Q: What does ωB97M-V//ωB97X-D3(BJ) give for TiOF₂⁺ → TiOF⁺ + F (gas phase) (remark: not checked against measurements)?
A: The dissociation energy at 0 K is 2.67 eV.

Q: What does RPBE give for interstitial carbon impurity at the Σ17 asymmetric grain boundary (1 5̄ 5)/(7̄ 1̄ 1) in body-centred cubic molybdenum, misorientation angle 61.9° (ML-potential energy ranking 7 of 64 (1 = lowest energy), solute loading 0.71 atoms per nm²) (remark: not checked against measurements)?
A: The segregation energy from its most stable site in bulk Mo (negative if bound) is -1.38 eV.